Simulation summary

| compound | space group | system | lab value | method | remark | result |
|---|---|---|---|---|---|---|
| CrTiCN | R3m | - | - | DFT (PBEsol) | not the ground state | DOS within ~0.2 eV of E_F 0.754 states/eV per atom; Fermi-surface average of v_F 2.348 10⁵ m/s; degree of spin polarisation around E_F 42.49 %; highest spin moment of any atom 1.608 μ_B |
| rock-salt SnC | - | - | - | DFT (r2SCAN) | - | DOS within ~0.2 eV of E_F 0.389 states/eV per atom; Fermi-surface average of v_F 6.508 10⁵ m/s; polycrystalline shear modulus in the Voigt-Reuss-Hill approximation 108.9 GPa; E_Hill 262.5 GPa; second-order elastic constant C11 256.1 GPa; second-order elastic constant C12 94.93 GPa |
| ReFePdNi5 | P4/mmm | - | - | r²SCAN+rVV10 | - | DOS within ~0.2 eV of E_F 0.901 states/eV per atom; degree of spin polarisation around E_F -11.43 %; highest spin moment of any atom 3.339 μ_B |
| ScCo4Si | P-6m2 | - | - | DFT (PBE) | - | DOS within ~0.2 eV of E_F 1.157 states/eV per atom; degree of spin polarisation around E_F -59.79 %; highest spin moment of any atom 1.410 μ_B |
| LiGaHf₂O₆ | P4/mmm | - | - | DFT (r2SCAN) | - | DOS within ~0.2 eV of E_F 0.476 states/eV per atom |
| BaSi₂ | P6/mmm | at 1.5 GPa | - | DFT (PBE) | - | DOS within ~0.2 eV of E_F 0.592 states/eV per atom |
| CoAg | R-3m | +2.25% uniaxial strain along [0001] | - | DFT (r2SCAN) | - | DOS within ~0.2 eV of E_F 0.495 states/eV per atom; Fermi-surface average of v_F 5.720 10⁵ m/s; degree of spin polarisation around E_F -49.76 %; highest spin moment of any atom 2.032 μ_B |
| PtRuNi2Si4 | Pm | +1.6% biaxial strain in the (001) plane, other dimensions held | - | DFT (PBE) | - | DOS within ~0.2 eV of E_F 0.324 states/eV per atom; strain-induced change in total energy 8.159 meV atom⁻¹; mean in-plane stress (negative in compression) 5.932 GPa |
| γ-Fe | - | - | C11 154 GPa (fcc, 1428 K), C12 122 GPa (fcc, 1428 K); Fe (Im-3m): Poisson's ratio 0.293 (293 K), longitudinal speed of sound 5.85 km/s (293 K, isotropic solid) | DFT (PBE) | not the ground state; doubtful | DOS within ~0.2 eV of E_F 1.482 states/eV per atom; second-order elastic constant C11 337.8 GPa; second-order elastic constant C12 148.7 GPa; Poisson's ratio (Hill) 0.228; longitudinal wave speed c_L in a polycrystal 6.738 km s⁻¹ |
| In₂GaSb₃ | P3m1 | -1% uniaxial strain along [0001] | - | DFT (PBEsol) | - | DOS within ~0.2 eV of E_F 0.034 states/eV per atom; strain-induced change in total energy 0.822 meV atom⁻¹; uniaxial stress σ (positive in tension) -0.752 GPa |
| Li2Ag4ZnPb | R-3m | -3.6% biaxial strain in the (0001) plane, other dimensions held | - | DFT (PBE) | - | DOS within ~0.2 eV of E_F 0.272 states/eV per atom; strain-induced change in total energy 23.71 meV atom⁻¹; mean in-plane stress (negative in compression) -6.371 GPa |
| W₃MoC₄ | Imm2 | +1.5% uniaxial strain along [100] | - | DFT (PBEsol) | - | DOS within ~0.2 eV of E_F 0.166 states/eV per atom; strain-induced change in total energy 3.903 meV atom⁻¹; uniaxial stress σ (positive in tension) 8.860 GPa |